{"formula": "Ni6CoGe", "sg": "P-6m2, no. 187", "case": "middle pair", "xc": "r2SCAN meta-GGA", "average DOS within approximately ±0.4 eV of the Fermi level [states/eV per atom]": 0.944, "DOS spin polarization near EF [%]": -61.97, "total spin magnetic moment of the cell [μ_B]": 10.54, "largest single-site spin moment (m_max) [μ_B]": 2.104, "pair interaction energy E_int (negative values indicate attraction) [eV]": 0.015}
{"formula": "B2 PdCu", "sg": "Pm-3m", "case": "Si substituting for Cu, 12.5% Si", "xc": "DFT (PBEsol)", "average DOS within approximately ±0.4 eV of the Fermi level [states/eV per atom]": 0.323}
{"formula": "PtTa2", "sg": "I4/mcm, no. 140", "xc": "v2-sregTM", "average DOS within approximately ±0.4 eV of the Fermi level [states/eV per atom]": 0.744}
{"formula": "La3FeC3", "sg": "Cmcm", "xc": "r2SCAN meta-GGA", "average DOS within approximately ±0.4 eV of the Fermi level [states/eV per atom]": 0.470, "DOS spin polarization near EF [%]": 5.35, "largest single-site spin moment (m_max) [μ_B]": 1.422}